Simulation summary

- GaFeCsF₆ in P312, (112̄0) facet, 5.4 Å film: HSE06 total magnetic moment per atom 0.44 Bohr magnetons per atom
- ZnCd₅S₅Te in Cm, neutral S-site vacancy (site 3 of 5), 36-atom cell: DD-r²SCANH calculated largest eigenvalue gap in the neighborhood of the Fermi level 2.304 eV, calculated E_gap (HOMO-LUMO) 2.304 eV
- La₂CaTe₃ in P3̄m1: PET-OMAD-S (machine-learned potential) single-crystal elastic constant C44 40.74 GPa, polycrystalline Poisson's ratio ν (Hill average) 0.347, longitudinal wave velocity of the polycrystalline aggregate 3.409 km/s, transverse wave speed c_T in a polycrystalline solid 1.649 km/s, elastic-constant Debye temperature T_D 173.3 K
- CuNiZr₂ in P2₁/m, (010) facet, 4.1 Å film: HSE06 work function φ 3.87 eV
- Hf2S3Se in P21/m, neutral H interstitial, 24-atom cell, from the pure elements: rVV10 formation energy E_f 0.86 eV
- Sc₄La₂Ge₃O₂ in I4/mmm: PBEsol (remark: without LO-TO splitting) ω_max(Γ) 418 1/cm
- VMo₂O₆ in P4₂/mnm, (001) facet, 16.6 Å film: AM05 (remark: doubtful: the cell's symmetry or starting geometry may have kept it from a lower structure) N(E) within ~0.2 eV of E_F 0.530 states/eV per atom, spin polarisation of the electronic states near the Fermi level 34.60 %, max. atomic spin moment m_s 1.240 μ_B
- AlNiPt₂Co₂ in C2/m, (010) facet, 7.4 Å film: r²SCAN+rVV10 (remark: doubtful: it includes the strain energy of another functional's geometry) E_surf 2.38 J m⁻²